{"formula": "RbFeO6I", "sg": "P312", "case": "(11-20) surface, 10.1 Å film", "xc": "DFT-PBEsol", "largest spin moment on one atom [μB]": 2.853}
{"formula": "Cu6 Pd1", "sg": "R-3m", "case": "Zn_Cu defect (site 3 of 3), 1 in 24", "xc": "rMS-RPBEl", "remark": "doubtful: it includes the strain energy of another functional's geometry", "substitution energy [eV]": -0.43}
{"formula": "Ag8 Au2 In1", "sg": "C2/m", "xc": "AM05", "remark": "doubtful: it includes the strain energy of another functional's geometry", "formation energy [eV per atom]": -0.05}
{"formula": "Al5 N6 Y1", "sg": "P2/m", "xc": "DFT-PBEsol", "density [g/cm³]": 4.548, "mean distance to the nearest neighbour [Å]": 2.037, "lattice constant a [Å]": 5.167, "lattice constant b [Å]": 2.980, "lattice constant c [Å]": 7.300, "β of the conventional cell [°]": 90.15}
{"formula": "AgBC4N4", "sg": "P-43m", "xc": "hybrid DFT (HSE06)", "calculated widest gap near the Fermi level [eV]": 5.985, "calculated gap between filled and empty levels [eV]": 5.985}
{"formula": "In2 La1 Rh1", "sg": "Cmcm", "case": "Fe_Rh defect, 1 in 8", "xc": "hybrid DFT (HSE06)", "density of states within about 0.4 eV of the Fermi level [states/eV per atom]": 0.348}
{"formula": "Bi1 Ca2 O6 Sc1", "sg": "P21/c", "case": "Sn_Bi defect, 1 in 4", "xc": "OFR2", "remark": "doubtful: it includes the strain energy of another functional's geometry", "substitution energy [eV]": -0.72}
{"formula": "GaAl3N2P2", "sg": "P3m1", "case": "Zn substituting for Ga, 1 in 4", "xc": "BEEF-vdW", "remark": "doubtful: it includes the strain energy of another functional's geometry", "substitution energy [eV]": 0.32}
{"formula": "Sc2Cu2Zn3", "sg": "C2/m", "case": "(100) surface, 12.5 Å film", "xc": "DFT (LDA)", "density of states within about 0.2 eV of the Fermi level [states/eV per atom]": 0.743}
{"formula": "Au2 La3", "sg": "Fmmm", "xc": "hybrid DFT (HSE06)", "volume [Å³ per atom]": 29.9}
{"formula": "Cu1 Fe1 O3 S1 Sr2", "sg": "P4/nmm", "case": "(100)-oriented surface, 9.6 Å film", "xc": "hybrid DFT (HSE06)", "remark": "doubtful: a reported test of magnetic order or of stability may not show what is said of it", "calculated band gap [eV]": 1.04}
{"formula": "Ga10 Pd1 Sr2", "sg": "I4/mmm", "xc": "DFT-PBEsol", "volume [Å³ per atom]": 19.6}
{"formula": "N2 Sc3 Sn1", "sg": "P63/mmc", "case": "C_N defect, 1 in 12", "xc": "hybrid DFT (HSE06)", "density of states within about 0.4 eV of the Fermi level [states/eV per atom]": 0.207}
{"formula": "C2 N3 Nb1 Zr4", "sg": "R3m", "xc": "PET-OMAD-S (machine-learned potential)", "elastic constant C44 [GPa]": 174.8, "Poisson's ratio (Hill average)": 0.250}
{"formula": "Bi2 Fe1", "sg": "I4/mcm", "case": "(101)-oriented surface, 4.4 Å film", "xc": "DFT-PBEsol", "net magnetic moment [μB per atom]": 0.86}
{"formula": "Ca4 Ge3 Pt4 Si1", "sg": "R3", "xc": "SevenNet-l3i5 (machine-learned potential)", "formation energy [eV per atom]": -0.90}
{"formula": "Lu5 Sn3", "sg": "P63/mcm", "xc": "vdW-DF-cx", "density of states within about 0.4 eV of the Fermi level [states/eV per atom]": 0.551}
{"formula": "Ba2PoMnO6", "sg": "Fm-3m", "xc": "HSE12", "remark": "not the ground state; doubtful", "mean electron effective mass [electron masses]": 0.25}
{"formula": "Cu1 In6 Sb2", "sg": "P-62m", "case": "(10-10)-oriented surface, 13.6 Å film", "xc": "DFT (r2SCAN)", "mean distance to the nearest neighbour [Å]": 2.866, "distance between the film's outermost nuclei [Å]": 11.64, "shortest distance between two atoms [Å]": 2.673}
{"formula": "Au7 Pd2", "sg": "P-31m", "case": "Ni_Au defect (next to 6 Au and 6 Pd), 1 in 21", "xc": "DFT (r2SCAN)", "substitution energy [eV]": 0.74}
{"formula": "Ga3 S1 Se2", "sg": "P3m1", "case": "As_Se defect (site 4 of 4), 1 in 12", "xc": "HSE06+D3(BJ)", "remark": "doubtful: a missing or small moment may come from starting with too little spin, or none", "calculated widest gap near the Fermi level [eV]": 1.155, "calculated gap between filled and empty levels [eV]": 0.000}
{"formula": "Rh8 Ta1", "sg": "I4/mmm", "case": "(110)-oriented surface, 11.4 Å film", "xc": "DFT-PBEsol", "density of states within about 0.2 eV of the Fermi level [states/eV per atom]": 1.371}
{"formula": "ordered SnS1.5Se0.5", "sg": "P3m1", "case": "Sb_Sn defect (next to 6 S), 1 in 8", "xc": "PET-OMat-S+D3(BJ) (machine-learned potential)", "substitution energy [eV]": 1.00}
{"formula": "F7 In1 Sc2", "sg": "Cmmm", "case": "neutral v_F defect (site 2 of 3), 30-atom cell", "xc": "DFT-PBEsol", "net spin moment of the cell [μB]": 1, "largest spin moment on one atom [μB]": 0.097}
{"formula": "As2 Fe1 U1", "sg": "P4/nmm", "xc": "DFT (LDA)", "density of states within about 0.4 eV of the Fermi level [states/eV per atom]": 1.731}
{"formula": "Cd3 Se2 Te3 Zn2", "sg": "Imm2", "xc": "DFT-PBEsol", "calculated smallest direct gap [eV]": 0.554}
{"formula": "Sn2SSe", "sg": "Pmc21", "case": "sheet, 4 layers", "xc": "DFT (LDA)", "remark": "doubtful", "electron affinity [eV]": 4.11}
{"formula": "Al1 Ga2 Ta1", "sg": "I4/mmm", "xc": "PET-OMAD-S (machine-learned potential)", "shear modulus (Hill average) [GPa]": 65.63, "Young's modulus (Hill average) [GPa]": 168.9, "elastic constant C11 [GPa]": 194.8, "elastic constant C12 [GPa]": 139.2, "elastic constant C13 [GPa]": 62.36, "elastic constant C33 [GPa]": 268.9}
{"formula": "Al5 P1 Ru6", "sg": "Immm", "case": "(001)-oriented surface, 6.3 Å film", "xc": "SevenNet-l3i5 (machine-learned potential)", "surface energy [J/m²]": 2.37}
{"formula": "Gd1 Na1 Se2", "sg": "R-3m", "case": "(11-20)-oriented surface, 4.1 Å film", "xc": "DFT-PBEsol", "largest spin moment on one atom [μB]": 6.945}
{"formula": "Al2 Co1 Y1", "case": "slab model of the (001) surface, about 14 Å thick", "xc": "DFT (LDA)", "density of states within about 0.2 eV of the Fermi level [states/eV per atom]": 0.641}
{"formula": "In4 Pd1 Pt2", "sg": "R-3m", "case": "(10-11)-oriented surface, 3.6 Å film", "xc": "DFT-PBEsol", "surface energy [J/m²]": 0.84}